DFT results

r2SCAN-D4//ωB97X-D3(BJ) run on gas-phase reaction H2O + Si(OH)3(Si(OH)3) → SiH(OH)3 + Si(OH)4, second reactant: a molecular model of an oxygen vacancy, which is an Si-Si bond; surface modeled: silica (remark: not checked against measurements) finished: activation enthalpy ΔH‡ at 298 K for the singlet pathway from isolated reactants = 111.7 kJ/mol
ωB97M(2)//ωB97M-V run on gas-phase reaction InBr3 + HF → InFBr2 + HBr (remark: not checked against measurements; the saddle lies below the separated products; a lower saddle may have been missed; the barrier from the reactants' complex may be much higher) finished: ΔH‡ (298 K), one step, relative to separated reactants = 29.1 kJ/mol
r2SCAN-D4//ωB97X-D3(BJ) run on ligand-exchange pathway from SiBr4 + SiH3N(CH3)2 to SiBr3N(CH3)2 + SiH3Br in the gas phase (remark: not checked against measurements; part of the path wasn't followed, so the barrier may be higher) finished: activation enthalpy ΔH‡ at 298 K for the singlet pathway from isolated reactants = 76.7 kJ/mol
ωB97M-V//PBE0-D3(BJ) run on gas-phase reaction In(nBu)Cl2 → InHCl2 + C4H8, C4H8: 1-butene (remark: not checked against measurements) finished: ΔH‡_298K for a single step = 185.5 kJ/mol, one-step free-energy barrier, ΔG‡, at T = 298 K and p = 1 bar = 190 kJ/mol, one-step free-energy barrier, ΔG‡, at T = 500 K and p = 1 bar = 191 kJ/mol, one-step free-energy barrier, ΔG‡, at T = 700 K and p = 1 bar = 193 kJ/mol